CH2CCH adsorbed on Mo/Si-terminated tetragonal MoSi2(110); rev-vdW-DF2; minimum adsorbate–surface C–Si distance: 1.85 angstrom; minimum adsorbate–surface C–Mo distance: 2.24 angstrom; d_max(C-H) within the adsorbate: 1.10 angstrom; C–C bond length in the adsorbate: 1.42 angstrom
CH3 adsorbed on Si-terminated PtSi(011) (axes b < a < c) precovered with 4.4 PF3 per nm², 1.58 nm² cell; rev-vdW-DF2 (remark: the layer rearranges into a lower form than its reference; an adsorbed state may be short-lived; the search may have missed a lower arrangement of the layer); minimum adsorbate–surface C–Si distance: 1.89 angstrom; d_C–H of the adsorbed species: 1.10 angstrom